Calculated properties

aluminum diffusing along Si(2+)-O-Ge, with Ge in place of Si(4+), at the SiO<sub>2</sub>-on-Si(001) interface (model B, across 21, Si-O-Si angle 150 degrees) / HSE06 / site energy difference (final site minus initial site): -0.704 eV / activation barrier E<sub>a</sub> for the diffusion jump: 0.453 eV
Ru (11-23) GB + 2 S (interstitial, sites 1 and 2) / PET-MAD (a learned potential, grain ang: 16, relaxed ang: 11) / average segregation energy per defect: -1.68 eV / grain boundary excess volume: 1.02 Å
Cl-substituted (10-11) grain boundary of Ru (small-volume site) / PET-MAD (a learned potential) / average segregation energy per defect: -1.05 eV / grain boundary excess volume: 1.07 Å
Σ13(320) W grain boundary with B at interstitial site 1 / r2SCAN (on a learned potential's structure) / resistance-area product: 1.271 fΩ m²